zinc indium selenide in I-4, (001) plane strained biaxially by +1.5%
functional: r²SCAN
strain energy per atom: 1.898 meV/atom
mean in-plane normal stress in the tension-positive convention: 0.720 GPa

NbW2MoSi8 in Cmmm, +3% biaxial strain parallel to (100), zero out-of-plane strain
functional: r²SCAN
strain energy per atom: 40.78 meV/atom
mean in-plane normal stress in the tension-positive convention: 14.81 GPa

W2S3Se in P3m1, +2.4% biaxial strain in the (0001) plane, other dimensions held
functional: PBE+D3(BJ)
strain energy per atom: 17.55 meV/atom
mean in-plane normal stress in the tension-positive convention: 6.306 GPa

Bi2Os2O7 in Fd-3m, (001) plane strained biaxially by +1.5%
functional: GGA-PBEsol
strain energy per atom: 5.020 meV/atom
mean in-plane normal stress in the tension-positive convention: 4.486 GPa

Hf3ZrO8 in I-42m, +3% biaxial strain parallel to (100), zero out-of-plane strain
functional: GGA-PBEsol
strain energy per atom: 24.80 meV/atom
mean in-plane normal stress in the tension-positive convention: 10.39 GPa

ScGaAl2N4 in P3m1, (0001) plane strained biaxially by +1.5%
functional: PET-MAD-S 1.6 (machine-learned potential)
strain energy per atom: 5.794 meV/atom
mean in-plane normal stress in the tension-positive convention: 5.191 GPa

ScZrRu3Ni3 in P-4m2, ε_[110] = -0.8%, uniaxial
functional: PET-OMat-S (machine-learned potential)
strain energy per atom: 0.555 meV/atom
uniaxial stress (+ tensile, − compressive): -1.567 GPa

BeCd3S2Se2 in P3m1, (11-20) plane strained biaxially by -0.5%
functional: PET-OMAD-S (machine-learned potential)
strain energy per atom: 0.333 meV/atom
mean in-plane normal stress in the tension-positive convention: -0.443 GPa

hafnium zirconate in P-4m2, +3% [110] uniaxial strain, lateral dimensions fixed
functional: vdW-DF2
strain energy per atom: 13.23 meV/atom
uniaxial stress (+ tensile, − compressive): 11.42 GPa

HfTiS2Se2, two-dimensional structure, uniaxial Δa/a0 = +1.5% at fixed transverse dimensions, with a the shortest lattice vector
functional: GGA-PBE
strain energy per atom: 2.007 meV/atom
2D uniaxial stress σ (positive in tension): 1.114 N/m

In2TeS in Ima2, +6.75% shear strain between [100] and [010]
functional: PET-OMat-S (machine-learned potential)
strain energy per atom: 2.839 meV/atom
σ_shear: 0.531 GPa

MgCdTe2 in P3m1, +3% shear strain between [1-100] and [0001]
functional: SevenNet-0 (machine-learned potential)
strain energy per atom: 0.958 meV/atom
σ_shear: 0.288 GPa

CoPdNi2Si8 in Cm, (010) plane strained biaxially by +0.8%
functional: MACE-MPA-0 (machine-learned potential)
strain energy per atom: 1.104 meV/atom
mean in-plane normal stress in the tension-positive convention: 1.576 GPa

Rb2Zn3GeAs4 in C222, -2% biaxial strain in the (001) plane
functional: PET-MAD-S 1.6 (machine-learned potential)
strain energy per atom: 3.649 meV/atom
mean in-plane normal stress in the tension-positive convention: -1.203 GPa

SnGeBi4Te8, two-dimensional structure, -1% in-plane uniaxial strain perpendicular to the shortest lattice vector
functional: LDA
strain energy per atom: 0.590 meV/atom
2D uniaxial stress σ (positive in tension): -0.828 N/m

γ-TiCu in P4/nmm, ε_[100] = -1.6%, uniaxial
functional: SevenNet-l3i5 (machine-learned potential)
strain energy per atom: 0.658 meV/atom
uniaxial stress (+ tensile, − compressive): -0.900 GPa